Simulation summary

Sr₂C₃ (strontium carbide) in I4̄3d
functional: r2SCAN
G-modulus: 33 GPa
modulus of elasticity in tension: 84 GPa

calcium pyroarsenate (Ca₂As₂O₇) in Imma
functional: HSE06
calculated smallest direct band-gap energy Eg,dir: 3.45 eV
mass density: 4.78 g/cc
decomposition energy (negative if stable): 142 meV/atom